Simulation summary

Compound; Space group; Theory; Result
ilmenite-type CuVO3; R-3; BLYP; formation energy -1.9 eV/atom
tetragonal InAl4P3As2; I-4m2; DD-RSH-CAM; computed smallest direct gap 2.014 eV
monoclinic W5Ti3; Pm; r²SCAN; density of states within about 0.2 eV of the Fermi level 0.901 states/eV per atom
monoclinic Ca2PdPtH8; C2/m; PET-MAD-S 1.6 (machine-learned potential); volume 11 Å³/atom